Simulation summary

crystal & symmetry & case & theory & remark & result \\
\hline
AgRhPbS4 & Imma & - & TASK & - & hole effective mass (harmonic mean over directions) 0.785 m_e \\
Mg3Hf4Zr2 & P-1 & at 4 GPa & r2SCAN & without LO-TO splitting & highest optical phonon frequency at Γ 270 1/cm \\